ordered Ga0.5Al0.5As0.5Sb0.5(11-20) surface [R3m, #160], 6.3 Å film
functional: DFT (r2SCAN)
CBM depth below vacuum: 4.97 eV

ordered Cd0.5Zn0.5S [P3m1, #156]
functional: HSE06@PBE
theoretical widest band gap in the vicinity of the Fermi level: 2.216 eV
theoretical E_LUMO − E_HOMO: 2.216 eV